Rb2LiTiSb2 (space group Ibam)
functional: r2SCAN+rVV10
Ti–Sb nearest-neighbor distance: 2.76 Å
Li–Sb nearest-neighbor distance: 2.93 Å
Rb–Li nearest-neighbor distance: 3.69 Å

Er5Co2Te2 (space group Cmcm)
functional: r²SCAN
free-carrier plasma frequency: 1.99 eV
RMS Fermi velocity: 2.75 ×10⁵ m/s
product of resistivity and mean free path: 37.3 ×10⁻¹⁶ Ω m²
ħω_p,min: 1.69 eV
Drude plasma energy (maximum over directions): 2.41 eV
product of resistivity and electron mean free path along the most favourable axis: 27.2 ×10⁻¹⁶ Ω m²